1. Y6GaSn2 [#189], (10-10) surface, d_slab = 14.2 Å: BEEF-vdW workfunction 3.2 eV
2. BaPbCl4 [#123], (101) surface, d_slab = 16.3 Å: PBEsol ionisation energy 6.9 eV
3. MgCu2GeO4 [#82]: SevenNet-0 (machine-learned potential) cell volume per atom 12 A^3/atom
4. Ti2VMo2 [#166], point defect Ta_Ti, substitution level 1/14: r2SCAN+SOC DOS within ~0.4 eV of EF 1.144 states/eV per atom